Simulation summary

TASK predicts that a (11-20) slab of trigonal Zn2MgP2 in P-3m1, #164 (7.8 Å thick film) has an ionization energy of 4.71 eV.